Calculated properties

According to DFT-PBEsol, one Ti adatom on Si(111):H (one H on each surface Si) (including any reaction with the surface) (remark: the same calculation in r2SCAN+rVV10 missed its lab check; it reacts with the surface, and a lower structure may well be missing) has a binding energy against the free atom (positive if bound) of 3.51 eV.
According to harmonic transition-state theory on rev-vdW-DF2, the surface reaction CH<sub>3</sub>C(CH<sub>2</sub>)C(CH<sub>3</sub>)CHO_ads → CH<sub>3</sub>C(CH)C(CH<sub>3</sub>)CHO_ads + H_ads on single-crystal Ru(10-15) (remark: this method missed its lab check on barriers) has a log10 of the forward rate constant in s⁻¹ (200 °C) of 4.9, a log10 of the forward rate constant in s⁻¹ (300 °C) of 6.4, a log10 of the forward rate constant in s⁻¹ (400 °C) of 7.4 and a log10 of the backward rate constant in s⁻¹ (300 °C, per site at unit coverages) of 7.5.
At the LAK on r²SCAN geometries level, an In atom (bonded to 6 O; 2.74 Å from the defect) at interstitial H (charge -1; as H on metal; nearest metals Zn at 1.8 Å, Ga at 1.8 Å, In at 2.1 Å, In at 2.7 Å and Zn at 3.1 Å) in amorphous InGaZnO<sub>4</sub> (remark: such values missed their lab check, which had only other elements; a learned potential made the glass; usually not the lowest form at this charge; the sign means little, as η is near 1) shows a quadrupole coupling C_Q of ¹¹⁵In of -66 MHz.
According to r²SCAN+rVV10, single Co atom on suspended single-layer 1T-TiS<sub>2</sub> with one V_S in the top face (where it lands from below) (remark: this method missed its lab check) has a height above the sheet's mid-plane of -1.58 Å.